Computed values

HfTaV2S8 (space group P2/m)
functional: DFT-PBE
remark: doubtful: the cells may be in different spin or electronic states, so their differences needn't come from the stated change
magnetic moment per atom: 0.19 Bohr magnetons per atom